clean Si(100) surface with the p(2×2) buckled-dimer reconstruction, one impact of a neutral 25 eV N atom, target at 0 K, bombarded at normal incidence, line of incidence 1.79 Å from Si in the surface plane and 0.84 Å from Si 1.4 Å beneath it, depth zero at the highest host atom, negative on the vacuum side by r2SCAN molecular dynamics (remark: one trajectory, not a mean) → depth of the projectile (at 20.1 fs) 0.71 Å, depth of the projectile (at 20.7 fs) 0.79 Å, depth of the projectile (at 37.9 fs) 2.26 Å, depth of the projectile (at 80 fs) 3.34 Å, depth of the projectile (at 183.1 fs) 2.64 Å, depth of the projectile (at 318.1 fs) 2.65 Å
fluorinated m-HfO₂(1̄11) slab with F coverage of 18.3 nm⁻², one impact of a neutral 50 eV Ar atom, normal-incidence trajectory aimed 0.1 Å off the highest atom (F), 0.08 Å from F at height 1.8 Å above the top and 0.69 Å from top-level Hf, slab at 0 K, depths from the highest host atom, positive downward by r2SCAN molecular dynamics (remark: one trajectory, not a mean) → depth of the projectile (at 63.2 fs) -2.46 Å, depth of the projectile (at 104.9 fs) -2.75 Å, depth of the projectile (at 145.1 fs) -3.11 Å, depth of the projectile (at 187.1 fs) -3.48 Å
clean (100) surface of TiN, one impact of a neutral 25 eV Ar atom, normally incident, impact parameters 0.63 Å (N, at the top) and 1.49 Å (Ti, 0.2 Å below the top), 0 K, depth zero at the highest host atom, positive inward, negative outward by r2SCAN molecular dynamics (remark: one trajectory, not a mean) → depth of the projectile (at 1.2 fs) -3.82 Å, depth of the projectile (at 7.1 fs) -3.17 Å, depth of the projectile (at 13 fs) -2.52 Å, depth of the projectile (at 19.1 fs) -1.87 Å, depth of the projectile (at 26 fs) -1.24 Å, depth of the projectile (at 32.6 fs) -0.83 Å
(0001) surface of α-quartz SiO₂ bearing 9.7 geminal silanols per nm², one impact of a neutral 50 eV Ar atom, incident along the normal, aimed at a point 0.1 Å from the highest Si atom, on a line that passes 1.36 Å from O at the top and 1.42 Å from O 0.2 Å below the top, slab at 0 K, depths below the host's highest atom, negative above it by r2SCAN molecular dynamics (remark: one trajectory, not a mean) → depth of the projectile (at 36 fs) -0.11 Å, depth of the projectile (at 59.4 fs) -0.53 Å, depth of the projectile (at 82 fs) -1.03 Å, depth of the projectile (at 104.8 fs) -1.56 Å, depth of the projectile (at 127.7 fs) -2.10 Å, depth of the projectile (at 149.6 fs) -2.63 Å
rearranged amorphous Si₃N₄ with NH₂ and NH groups, one impact of a neutral 50 eV Ar atom, normal incidence, b = 1.32 Å and 1.86 Å to N atoms at 3.1 Å and 2.8 Å below the top respectively, T_s = 0 K, depth counted from the highest atom of the host, positive below by r2SCAN molecular dynamics (remark: the slab is thin for this impact; one trajectory, not a mean; a learned potential made the glass) → depth of the projectile (at 0.8 fs) -0.95 Å, depth of the projectile (at 5 fs) -0.30 Å, depth of the projectile (at 9.2 fs) 0.35 Å, depth of the projectile (at 13.4 fs) 0.99 Å, depth of the projectile (at 17.6 fs) 1.63 Å, depth of the projectile (at 22.9 fs) 2.35 Å